DFT results

## ligand redistribution MoBr4(g) + SiH2Cl2(g) → MoHBr3(g) + SiHBrCl2(g)
r2SCAN-D4//ωB97X-D3(BJ) results
remark: not checked against measurements; part of the path wasn't followed, so the barrier may be higher
ΔH‡ (298 K, triplet path, relative to separated reactants): 87.9 kJ mol⁻¹

## gas-phase protolysis Pt(CH3)3Cp + HI → Pt(CH3)2CpI + CH4
r2SCAN-D4//ωB97X-D3(BJ) results
remark: the same calculation in ωB97M-V missed its lab check on activation energies
enthalpy of the singlet transition state for step 2 of 2 relative to the separated reactants at 298 K: 76.2 kJ mol⁻¹

## bimolecular gas-phase insertion step SiF2 + NiCl2 → Ni(SiClF2)Cl
ωB97M-V//ωB97X-D3(BJ) results
remark: this method missed its lab check on activation energies
TS enthalpy at 298 K vs. separated reactants (triplet path, step 2 of 2): -87.9 kJ mol⁻¹

## gas-phase ligand exchange NiCp(NO) + AlCl3 → NiCl(NO) + AlCpCl2
r2SCAN-D4//ωB97X-D3(BJ) results
remark: not checked against measurements; spin-contaminated; one step's saddle wasn't found in DFT
enthalpy of the singlet transition state for step 1 of 2 relative to the separated reactants at 298 K: -27.3 kJ mol⁻¹

## the gas-phase ligand exchange RuOF4 + Al(CH3)2Cl → RuOClF3 + Al(CH3)2F
PBE0-D3(BJ)//ωB97X-D3(BJ) results
remark: not checked against measurements
enthalpy of the singlet transition state for step 2 of 2 relative to the separated reactants at 298 K: -76.3 kJ mol⁻¹

## gas-phase silylation Pt(acac)2 + SiH2Cl2 → Pt(SiHCl2)(acac) + Hacac, Hacac: acetylacetone (enol), acac: acetylacetonate
PW6B95-D3(BJ)//ωB97X-D3(BJ) results
remark: not checked against measurements
enthalpy of the singlet transition state for step 1 of 2 relative to the separated reactants at 298 K: 101.5 kJ mol⁻¹

## gas-phase ligand exchange PtH(CH3)2Cp + AlH3 → PtH2(CH3)Cp + AlH2(CH3)
r2SCAN-D4//ωB97X-D3(BJ) results
remark: not checked against measurements
enthalpy of the singlet transition state for step 2 of 2 relative to the separated reactants at 298 K: -39.3 kJ mol⁻¹

## the gas-phase protolysis RhF6 + CH3CH2OH → Rh(CH3CH2O)F5 + HF
PBE0-D3(BJ)//ωB97X-D3(BJ) results
remark: the same calculation in ωB97M-V missed its lab check on activation energies; spin-contaminated
ΔH≠ at T = 298 K, doublet spin surface, step 2 of 2, relative to separated reactants: 53.4 kJ mol⁻¹

## vapor-phase oxidative addition (OA) step RhCl(PF3) + H2S → RhH(SH)Cl(PF3)
r2SCAN-D4//ωB97X-D3(BJ) results
remark: the same calculation in ωB97M-V missed its lab check on activation energies; part of the path wasn't followed, so the barrier may be higher
ΔH‡ (298 K, singlet, vs. separated reactants): -133.7 kJ mol⁻¹

## ligand redistribution RuH2Cl2(g) + SiH4(g) → RuH3Cl(g) + SiH3Cl(g)
PW6B95-D3(BJ)//ωB97X-D3(BJ) results
remark: not checked against measurements; DFT didn't confirm the whole path
enthalpy of the singlet transition state for step 2 of 2 relative to the separated reactants at 298 K: 17.6 kJ mol⁻¹

## gas-phase protolysis Ru(dmpd)2 + HI → Ru(dmpd)I + Hdmpd, Hdmpd: 2,4-dimethyl-1,3-pentadiene, dmpd: 2,4-dimethylpentadienyl
r2SCAN-D4//ωB97X-D3(BJ) results
remark: the same calculation in ωB97M-V missed its lab check on activation energies
enthalpy of the singlet transition state for step 1 of 2 relative to the separated reactants at 298 K: -6.6 kJ mol⁻¹

## gas-phase reaction Ta(N(CH3)2)5 + SiH2Cl2 → TaH(N(CH3)2)4 + SiHCl2N(CH3)2
PW6B95-D3(BJ)//ωB97X-D3(BJ) results
remark: not checked against measurements
enthalpy of the singlet transition state for step 2 of 2 relative to the separated reactants at 298 K: -6.9 kJ mol⁻¹

## gas-phase ligand exchange Ni(CH2CHCH2)Cp + SiF4 → NiCpF + SiF3CH2CHCH2
r2SCAN-D4//ωB97X-D3(BJ) results
remark: not checked against measurements
TS enthalpy at 298 K vs. separated reactants (triplet path, step 1 of 2): 123.1 kJ mol⁻¹

## the gas-phase ligand exchange WHBr4 + BH3 → WH2Br3 + BH2Br
r2SCAN-D4//ωB97X-D3(BJ) (ωB97X-V for some structures) results
remark: not checked against measurements; a far lower saddle may exist; strong spin-orbit coupling is left out
ΔH≠ at T = 298 K, doublet spin surface, step 2 of 2, relative to separated reactants: -37.2 kJ mol⁻¹

## the gas-phase protolysis Rh(hfac)(CO)2 + (CH3)2NNH2 → Rh(CH3N(CH3)NH)(CO)2 + Hhfac, Hhfac: hexafluoroacetylacetone (enol), hfac: hexafluoroacetylacetonate
PW6B95-D3(BJ)//ωB97X-D3(BJ) results
remark: the same calculation in ωB97M-V missed its lab check on activation energies; a lower saddle may exist; one step's saddle wasn't found in DFT
enthalpy of the singlet transition state for step 1 of 2 relative to the separated reactants at 298 K: 40.8 kJ mol⁻¹